compound  space group  expt.  functional  remark  result
cubic Ir2P  Fm-3m  -  DFT-PBEsol  -  calculated band gap 0.0 eV
Tl2MgNiAl10F36  P3m1  -  DFT (r2SCAN)  the magnetic order is undecided  highest magnetic moment on any atom 1.74 Bohr magnetons; magnetisation μ0M 0.03 T; E(lowest non-FM order) − E(FM) 0.0 meV per magnetic atom
tetragonal CsNiPb4  I4/mcm  -  DFT (r2SCAN)  -  spin polarization of the current (negative for minority spin) 0.00 %; smallest principal value of the plasma frequency tensor 1.26 eV; ħω_p (largest principal component) 3.27 eV; ρλ 25.1 10⁻¹⁶ Ω m²; (ρλ)_min (best transport axis) 18.3 10⁻¹⁶ Ω m²; resistivity–mean free path product along the least favorable axis 98.8 10⁻¹⁶ Ω m²
InAl7N8  Cm  -  hybrid DFT (HSE06)  without LO-TO splitting  highest optical phonon frequency at Γ 765 cm⁻¹
tetragonal CaHgTi2O6  P42/nmc  -  DFT (r2SCAN)  -  bulk modulus B 201 GPa
(312) cubic Zr6PbTe surface  Pm-3  -  r2SCAN+rVV10  -  surface formation energy 1.6 J/m²
monoclinic CaCuGe3  P2/m  -  DFT (r2SCAN)  -  calculated density 5.55 g/cm^3; decomposition energy (negative if stable) 61 meV per atom; cohesion energy 3.84 eV atom⁻¹; density of states at the Fermi level 0.27 per eV per atom
tetragonal Cu2AlBSe4  I-4  -  DFT (r2SCAN)  -  r2SCAN Boltzmann-transport lattice thermal conductivity κl along the best-conducting direction at 300 K 5.37 W m⁻¹ K⁻¹
thiogallate-type CdAl2S4  -  density 3.06 g/cm³ (thiogallate)  DFT (r2SCAN)  -  calculated density 3.07 g/cm^3; decomposition energy (negative if stable) -41 meV per atom; cohesion energy 4.03 eV atom⁻¹
gillespite I (BaFeSi4O10)  -  density 3.402 g/cm³ (gillespite)  r2SCAN+U  -  calculated density 3.35 g/cm^3; decomposition energy (negative if stable) -1 meV per atom
cubic Au  Fm-3m  -  DFT (r2SCAN)  -  net magnetization 0.0 Bohr magnetons per atom
Na3BiSe3  P213  -  r2SCAN+rVV10  -  calculated density 4.88 g/cm^3; decomposition energy (negative if stable) 26 meV per atom; cohesion energy 3.01 eV atom⁻¹
trigonal PbS2  P-3m1  -  hybrid DFT (HSE06)  -  assured conduction-band density of states effective mass at the HSE06 level 0.16 m₀; smallest vertical energy difference, up to 5 eV, between the electron band and the next band near the conduction band edge in HSE06 2.75 eV; limited electron density-of-states effective mass (HSE06) 0.16 m₀
orthorhombic RaAu2SnS4  I222  -  DFT (r2SCAN)  -  bulk modulus B 30 GPa
(021) orthorhombic Ni2RhIr2 surface  Cmcm  -  DFT (r2SCAN)  -  workfunction 5.1 eV
trigonal Co3GeSi5  P3m1  -  r2SCAN, for the best-conducting or the mean polarisation  above a zero of ε1 at 1.83 eV that is too damped to count  first plasmon energy Ep (best-conducting or mean polarisation) 20.90 eV